Compound & System & Functional & Remark & Result \\
\hline
restructured form of amorphous Al$_{2}$O$_{3}$ with F & one impact of a neutral 15 eV Ar atom, impinging along the normal 0.1 Å from the top atom (F), path 0.07 Å from F raised 1.3 Å above the top and 0.98 Å from Al at the top, 0 K substrate, depth positive below the host's top atom, negative above & r2SCAN molecular dynamics & one trajectory, not a mean; a learned potential made the glass & distance from the projectile to its nearest atom (at 1.3 fs) 3.24 Å; distance from the projectile to its nearest atom (at 8.9 fs) 2.59 Å; distance from the projectile to its nearest atom (at 16.7 fs) 1.98 Å; distance from the projectile to its nearest atom (at 24 fs) 1.68 Å; distance from the projectile to its nearest atom (at 28 fs) 1.75 Å; distance from the projectile to its nearest atom (at 63.1 fs) 3.28 Å \\
rearranged form of amorphous SiO2 with F & one impact of a neutral 35 eV Ar atom, incident along the normal, aimed at a point 0.1 Å from the highest atom, which is F, on a line that passes 0.10 Å from F 0.8 Å above the top and 1.02 Å from Si 0.4 Å below the top, slab at 0 K, depths below the host's highest atom, negative above it & r2SCAN molecular dynamics & one trajectory, not a mean; a learned potential made the glass & distance from the projectile to its nearest atom (at 55.7 fs) 3.07 Å; distance from the projectile to its nearest atom (at 81.7 fs) 3.05 Å; distance from the projectile to its nearest atom (at 230.4 fs) 2.88 Å; distance from the projectile to its nearest atom (at 402.4 fs) 2.77 Å; distance from the projectile to its nearest atom (at 588.4 fs) 3.25 Å; distance from the projectile to its nearest atom (at 831.4 fs) 3.36 Å \\
Si(111):H (one H per top Si atom) after exchange of 7.8 H per nm² for Cl & one impact of a neutral 25 eV Ar atom, θ$_{i}$ = 0°, b = 1.72 Å from Cl at +2.1 Å and 1.72 Å from Si at 0 Å relative to the top, T$_{slab}$ = 0 K, depth positive below the host's top atom and negative above & r2SCAN molecular dynamics & one trajectory, not a mean & distance from the projectile to its nearest atom (at 32.9 fs) 2.26 Å; distance from the projectile to its nearest atom (at 40.5 fs) 2.41 Å; distance from the projectile to its nearest atom (at 79.9 fs) 2.37 Å; distance from the projectile to its nearest atom (at 196.3 fs) 2.50 Å; distance from the projectile to its nearest atom (at 361.3 fs) 2.46 Å; distance from the projectile to its nearest atom (at 529.3 fs) 2.14 Å \\
clean Mo(110) & one impact of a neutral 35 eV Ar atom, incidence: normal, aim offset: 0.1 Å from center of widest top-layer gap, impact parameters: 1.56 Å (Mo, top) and 1.72 Å (Mo, top), slab: 0 K, depth origin: highest host atom (negative = above) & r2SCAN molecular dynamics & one trajectory, not a mean & distance from the projectile to its nearest atom (at 1 fs) 4.22 Å; distance from the projectile to its nearest atom (at 6 fs) 3.62 Å; distance from the projectile to its nearest atom (at 11 fs) 3.05 Å; distance from the projectile to its nearest atom (at 16.1 fs) 2.51 Å; distance from the projectile to its nearest atom (at 21.3 fs) 2.05 Å; distance from the projectile to its nearest atom (at 27.1 fs) 1.76 Å \\
β-Si3N4(0001) with 6.0 NH2 and 6.0 NH per nm², after 6.0 exchanges per nm² of NH2 for F & one impact of a neutral 25 eV Ar atom, incident along the normal, on a line that passes 0.14 Å from H 0.7 Å above the top and 0.53 Å from N 0.2 Å below the top, slab at 0 K, depths below the host's highest atom, negative above it & r2SCAN molecular dynamics & one trajectory, not a mean & distance from the projectile to its nearest atom (at 43.9 fs) 2.12 Å; distance from the projectile to its nearest atom (at 73.1 fs) 2.23 Å; distance from the projectile to its nearest atom (at 114.6 fs) 2.22 Å; distance from the projectile to its nearest atom (at 144.5 fs) 2.34 Å; distance from the projectile to its nearest atom (at 158.2 fs) 2.68 Å; distance from the projectile to its nearest atom (at 185.9 fs) 3.52 Å \\
clean TiN(100) surface & one impact of a neutral 25 eV H atom, normal incidence, on a line 1.08 Å from N at the top and 1.12 Å from Ti 0.2 Å below the top, slab at 0 K, depth measured down from the highest host atom, negative above it & r2SCAN molecular dynamics & one trajectory, not a mean; leaves out the loss to the electrons, which may be larger & distance from the projectile to its nearest atom (at 68.5 fs) 1.21 Å \\
clean Cu(111) & one impact of a neutral 25 eV Cl atom, perpendicular incidence, nominal impact point 0.1 Å from the topmost Cu, incidence axis 0.10 Å from Cu in the top layer and 1.36 Å from Cu 2.1 Å below that layer, T$_{s}$ = 0 K, depth zero at the host's topmost atom and increasing into the bulk & r2SCAN molecular dynamics & one trajectory, not a mean & distance from the projectile to its nearest atom (at 0.7 fs) 3.26 Å; distance from the projectile to its nearest atom (at 5.9 fs) 2.63 Å; distance from the projectile to its nearest atom (at 11 fs) 2.00 Å; distance from the projectile to its nearest atom (at 16.5 fs) 1.40 Å; distance from the projectile to its nearest atom (at 18.7 fs) 1.31 Å; distance from the projectile to its nearest atom (at 32.6 fs) 2.73 Å \\
chlorinated m-HfO$_{2}$(-111) with 2.3 on-top Cl and 6.9 bridge-site Cl per nm² & one impact of a neutral 15 eV Ar atom, incident along the normal, aimed at a point 0.1 Å from the highest atom, which is Cl, on a line that passes 0.07 Å from Cl 2.1 Å above the top and 0.70 Å from Hf 0.2 Å below the top, slab at 0 K, depths below the host's highest atom, negative above it & r2SCAN molecular dynamics & one trajectory, not a mean & distance from the projectile to its nearest atom (at 98.8 fs) 3.70 Å; distance from the projectile to its nearest atom (at 133.9 fs) 3.78 Å; distance from the projectile to its nearest atom (at 166.9 fs) 4.06 Å \\
clean amorphous InGaZnO$_{4}$ surface & one impact of a neutral 35 eV Ar atom, normal impact, in-plane distance from the aim point 0.86 Å for O (depth 2.0 Å) and 1.02 Å for Zn (depth 2.0 Å), sample at 0 K, depths referenced to the topmost host atom, negative outward & r2SCAN molecular dynamics & one trajectory, not a mean; a learned potential made the glass & distance from the projectile to its nearest atom (at 1 fs) 3.85 Å; distance from the projectile to its nearest atom (at 6 fs) 3.22 Å; distance from the projectile to its nearest atom (at 11 fs) 2.60 Å; distance from the projectile to its nearest atom (at 16.1 fs) 2.03 Å; distance from the projectile to its nearest atom (at 21.7 fs) 1.57 Å; distance from the projectile to its nearest atom (at 24.7 fs) 1.48 Å \\